Q: What does r2SCAN+U give for F₄FeRb (space group No. 59)?
A: The valence-band separation E_v1 − E_v2 within the VBM spin channel is 0.00 eV.

Q: What does r2SCAN+U+rVV10 give for FeRuBr6 (space group Cm)?
A: The energy above the convex hull is 18 meV/atom and the D_calc is 4.81 g/cm³.

Q: What does DFT (r2SCAN) give for AlLa₂Rh₄Si₃ (space group No. 115)?
A: The average net Bader charge per La atom is 1.57 e, the average net Bader charge per Rh atom is -1.39 e, the average net Bader charge per Al atom is 1.70 e and the average net Bader charge per Si atom is 0.24 e.

Q: What does DFT (r2SCAN) give for Hf₂NbPd₉ (space group No. 123)?
A: The saturation magnetization is 0.077 T and the DOS spin polarization at E_F is 86 %.

Q: What does DFT (r2SCAN) give for CrNiPd₂ (space group No. 123)?
A: The average net Bader charge per Cr atom is 0.97 e, the average net Bader charge per Ni atom is 0.04 e and the average net Bader charge per Pd atom is -0.51 e.

Task: estimate the DFT (r2SCAN) result for AlRu₂Zr (space group No. 123).
Answer: E_f -0.71 eV/atom

Task: estimate the DFT (r2SCAN) result for β-MoGe2 (space group I4/mmm) (remark: metallic, and in good metals electrons carry most of the heat).
Answer: Wiedemann–Franz estimate of κ_e at T = 300 K 27 W/m·K, B/G ratio 1.17, longitudinal sound velocity 6.54 km/s, shear sound velocity 4.13 km/s, v_m 4.55 km/s, θ_Debye 549 K and κ_min 1.4 W/m·K

Q: What does DFT (r2SCAN) give for Y2RuZn6 (space group P-3m1)?
A: The interband part of Im ε(ω) at a photon energy of 0.5 eV is 56, the interband part of Im ε(ω) at a photon energy of 0.75 eV is 43, the interband part of Im ε(ω) at a photon energy of 1 eV is 39, the interband part of Im ε(ω) at a photon energy of 1.25 eV is 29, the interband part of Im ε(ω) at a photon energy of 1.5 eV is 25 and the interband part of Im ε(ω) at a photon energy of 2 eV is 26.

Task: estimate the DFT (r2SCAN) result for NaGdAs2O7 (space group C2).
Answer: average atomic basin volume of sodium from Bader analysis 9.3 Å3, average atomic basin volume of gadolinium from Bader analysis 14.9 Å3, average atomic basin volume of arsenic from Bader analysis 7.8 Å3 and average atomic basin volume of oxygen from Bader analysis 17.5 Å3

Task: estimate the DFT (r2SCAN) result for Ni4Pt5 (space group C2/m).
Answer: saturation magnetization 0.54 T and DOS spin polarization at E_F -70 %

Q: What does DFT (r2SCAN) give for Ba₂CuO₂Se (space group No. 123)?
A: The barium 5p occupation number per atom is 5.9, the occupied Ba 5p band center relative to the Fermi level is -11.74 eV, the copper 3d occupation number per atom is 9.3, the occupied Cu 3d band center relative to the Fermi level is -2.82 eV, the oxygen 2p occupation number per atom is 5.2 and the occupied O 2p band center relative to the Fermi level is -2.68 eV.

Task: estimate the DFT (r2SCAN) result for Be₂MgS₃ (space group No. 9).
Answer: band-gap shift per unit pressure -27.3 meV/GPa, calculated hydrostatic deformation potential of the gap (dE_g/dlnV) 2.22 eV, calculated dE_g^dir/d ln V 2.02 eV and bulk modulus (K) 81.5 GPa

Task: estimate the DFT (r2SCAN) result for Pt12ZnSb3 (space group P4/mmm).
Answer: CIE L* 82, CIE 1976 a* coordinate -3, b* (CIELAB color) -1 and chroma C* 3

Q: What does DFT (r2SCAN) give for Sc4Sb2N (space group I4/mmm)?
A: The average atomic basin volume of scandium from Bader analysis is 11.9 Å3, the average atomic basin volume of antimony from Bader analysis is 39.5 Å3 and the average atomic basin volume of nitrogen from Bader analysis is 14.1 Å3.

Task: estimate the DFT (r2SCAN) result for O₄PSm (space group No. 181).
Answer: energy spacing of the two uppermost valence bands 0.16 eV

Task: estimate the r2SCAN shifted to the HSE06 gap result for SrMg3SiN4 (space group I41/a).
Answer: refractive index perpendicular to the c axis at 589 nm 2.19 and n (E ∥ c, λ = 589 nm) 2.12